cubic SrTiO₃ (Pm-3m) with a 3.7% Y fraction on the Sr sublattice (6.2×10²⁰ cm⁻³), regularly spaced neutral dopants, constrained to the pristine r2SCAN cell, no SO coupling | LAK on r2SCAN geometries (remark: not checked against measurements; forms that distort the whole host were lower) | Fermi energy measured from the bottom of the conduction band in the dopant-free host with as many added electrons and a uniform neutralizing background: 0.109 eV
Si₃Ge:Bi (P-4m2, [Bi] = 3.8×10²⁰ cm⁻³, 1.04% of Si sites), ordered-alloy crystal, periodically repeated neutral dopant, C2v site next to 2 Si and 2 Ge, fixed undoped r2SCAN cell, no spin–orbit coupling | DFT (r2SCAN) (remark: not checked against measurements; another form is close in energy, and other methods may prefer it) | rigid-band EF − E_CBM of the pure host at equal electron concentration: 0.299 eV | D(EF) for rigid bands of the pure host at matched electron density: 3.1e+21 per eV per cm³
ZnO in the P63mc structure containing 5.9×10²⁰ yttrium impurities per cubic centimeter on 1.39% of the zinc lattice positions, regularly spaced neutral dopants, constrained to the pristine r2SCAN cell, no SO coupling | LAK on r2SCAN geometries (remark: not checked against measurements) | EF − EC: 0.823 eV
wurtzite CdSe (P6₃mc) in which I replaces 6.25% of the Se atoms, a dopant density of 1.1×10²¹ cm⁻³, periodic impurity array (q = 0), undoped r2SCAN+rVV10 latt. params., w/o SOC | DFT (r2SCAN) (remark: not checked against measurements) | EF − EC: 1.471 eV
substitutionally H-doped MgZnO₂ (Pmc21, 3.12% of O sites, 1.3×10²¹ cm⁻³), ordered alloy, periodic array of neutral dopants, site beside 2 Mg and 2 Zn, at the undoped r2SCAN lattice, site symmetry m, no spin-orbit coupling | LAK on r2SCAN geometries (remark: not checked against measurements; another form is close in energy, and other methods may prefer it; the Fermi level is uncertain) | EF − EC: 0.773 eV
cubic BN (F-43m) with O/(O+N) = 6.25% (5.3×10²¹ cm⁻³), regularly spaced neutral dopants, constrained to the pristine r2SCAN cell, no SO coupling | TASK on r2SCAN geometries (remark: not checked against measurements; the Fermi level is uncertain) | EF − EC: 0.846 eV
ZnO (P63mc) with B on 1.39% of the Zn sites (5.9×10²⁰ cm⁻³), periodic array of neutral dopants, at the undoped r2SCAN lattice, no spin-orbit coupling | DFT (r2SCAN) (remark: not checked against measurements) | Fermi energy measured from the bottom of the conduction band in the dopant-free host with as many added electrons and a uniform neutralizing background: 0.872 eV
α-Ga₂O₃ (R-3c) with Hf/(Hf+Ga) = 3.12% (1.3×10²¹ cm⁻³), regularly spaced neutral dopants, constrained to the pristine r2SCAN cell, no SO coupling | HSE06 on r2SCAN geometries (remark: not checked against measurements) | rigid-band EF − E_CBM of the pure host at equal electron concentration: 1.294 eV | D(EF) for rigid bands of the pure host at matched electron density: 1.9e+21 per eV per cm³